Calculated properties

Crystal & Theory & Remark & log10(k$_{1}$/s⁻¹), forward step, T = 200 °C & log10(k$_{1}$/s⁻¹), forward step, T = 300 °C & log10(k$_{1}$/s⁻¹), forward step, T = 400 °C & 300 °C reverse rate constant per site at unit coverages, log10(k/s⁻¹) \\
\hline
the reaction SiFI* → SiF* + I* on Si-terminated MnP-type RhSi(011) (axes b < a < c) & harmonic transition-state theory on r2SCAN+rVV10//rev-vdW-DF2 & the same calculation in rev-vdW-DF2 missed its lab check on barriers & 8.7 & 9.4 & 9.9 & 10.3 \\